{"compound": "Mg2Al2Se4S", "space_group": "P-3m1, #164", "method": "r2SCAN+rVV10", "Mg root mean square displacement (1D RMSD) at 0 K [angstrom]": 0.061, "Al root mean square displacement (1D RMSD) at 0 K [angstrom]": 0.053, "Se root mean square displacement (1D RMSD) at 0 K [angstrom]": 0.044, "S root mean square displacement (1D RMSD) at 0 K [angstrom]": 0.053}
{"compound": "Ta9NbO25", "space_group": "I-4", "method": "DFT (r2SCAN)", "Ta root mean square displacement (1D RMSD) at 0 K [angstrom]": 0.027, "Nb root mean square displacement (1D RMSD) at 0 K [angstrom]": 0.035, "O root mean square displacement (1D RMSD) at 0 K [angstrom]": 0.059}